Computed values

r2SCAN meta-GGA predicts that TiAg$_{3}$ [P6$_{3}$/mmc] (+1% biaxial strain in the (0001) plane) has a calculated band gap of 0.00 eV. B3PW91 predicts that B2Al4Sb5As [P3m1] has a calculated band gap of 0.91 eV. r2SCANh predicts that LuLiSSe [R-3m] has a calculated band gap of 3.10 eV. HSE06 hybrid DFT gives WAlB4 [P6/mmm] a calculated band gap of 0.00 eV. RS-DDH predicts that ordered ZnSe$_{0.5}$S$_{0.25}$Te$_{0.25}$ [Pm] has a calculated band gap of 2.42 eV. HSE06 hybrid DFT predicts that Zn2Cd3SSe4 [Imm2] has a calculated band gap of 1.83 eV. HSE06 hybrid DFT predicts that CdSe (cadmium selenide) [Cmc2$_{1}$] has a calculated band gap of 1.56 eV. In experiments on CdSe (hexagonal, P63mc), the band gap is 1.74 eV. r2SCAN meta-GGA gives KAlS$_{2}$ [P-4m2] a calculated band gap of 2.39 eV. DD-PBE0 gives NaVCl$_{6}$ [R-3] a calculated band gap of 2.52 eV. r2SCAN meta-GGA predicts that SrLu$_{2}$S$_{2}$H$_{4}$ [I4/mmm] (+1% uniaxial strain along [100], other dimensions held) has a calculated band gap of 0.70 eV. HSE06 hybrid DFT predicts that CdB2O4 [Cccm] (-1.6% uniaxial strain along [100]) has a calculated band gap of 4.88 eV. DFT (PBEsol) gives Cu$_{2}$GeTe$_{3}$ (copper germanium telluride) [Imm2] (-2% biaxial strain in the (010) plane) a calculated band gap of 0.00 eV. r2SCAN+SOC predicts that MnRuCoAl [F-43m] has a calculated band gap of 0.00 eV. DD-r2SCANH gives LaAgCdP2 [P3m1] a calculated band gap of 1.29 eV. HISS+SOC gives Ba$_{3}$MoO$_{6}$ [C2/m] (+1.5% biaxial strain in the (001) plane, other dimensions held) a calculated band gap of 4.02 eV. GW (G₀W₀@HSE06) gives ordered Zn$_{2}$AsI$_{0.5}$Br$_{0.5}$ [I-4] (-0.8% biaxial strain in the (100) plane) a calculated band gap of 2.60 eV.